Calculated properties

* CaCu5-type LaCu₅ (P6/mmm): AM05 cell volume per atom 15 A^3/atom
* TaAl intermetallic (Cmmm): r2SCAN K_0 168 GPa
* W4S5Se3 (P3m1), -2% biaxial strain in the (0001) plane: PBE electron effective mass 0.47 m_e
* titanium palladium silicide (TiPdSi) (F222), on the lattice of TiGeSi: PBE N(E) within ~0.2 eV of E_F 0.754 states/eV per atom
* Zr₃Si₃N₈ (P-6), +1.6% biaxial strain in the (0001) plane: PET-MAD-S 1.6 (machine-learned potential) strain energy per atom 5.450 meV/atom, average in-plane normal stress (+ tensile, − compressive) 4.084 GPa
* titanium tin telluride (TiSnTe₄) (P3m1): r2SCAN+rVV10 E_f -0.5 eV atom⁻¹
* ZrWZn₆ intermetallic (P4/mmm): PET-OMat-S (machine-learned potential) cell volume per atom 16 A^3/atom
* indium gallium yttrium nitride (In₂Ga₃YN₆) (P3m1), +1.5% biaxial strain in the (0001) plane: PBEsol perpendicular strain ε_⊥ along the (0001) normal -1.045 %